## LaWO₃ (Pnma)
HSE06 hybrid DFT results
formation energy: -2.4 eV/atom

## Fe₂Al₅Ge₃ (Pmma)
r2SCAN meta-GGA results
formation energy: -0.1 eV/atom

## 1T-platinum diselenide (P3̄m1)
r2SCAN+rVV10 results
formation energy: -0.4 eV/atom

## Cu5MoO4 (P-1)
r2SCAN meta-GGA results
formation energy: -0.9 eV/atom

## Fe2RuPdP4 (P21/m)
r2SCAN+rVV10 results
formation energy: -0.5 eV/atom

## Mg₂W₃O₈ (P6₃mc)
r2SCANh results
formation energy: -2.4 eV/atom

## CrRu₇Si₈ (R3)
r2SCAN meta-GGA results
formation energy: -0.6 eV/atom

## VMoN2 (P63/mmc)
r2SCAN meta-GGA results
formation energy: -0.8 eV/atom

## Bi2NiS5 (P2/m)
r2SCAN+rVV10 results
formation energy: -0.3 eV/atom

## CrSbF₁₀ (P2₁/c)
r2SCAN+U+rVV10 results
formation energy: -2.4 eV/atom

## Lu₂SnO₄ (Pmmn)
r2SCAN+rVV10 results
formation energy: -3.0 eV/atom

## Sc₂ZrTaN₅ (Pbam)
r2SCAN meta-GGA results
formation energy: -1.8 eV/atom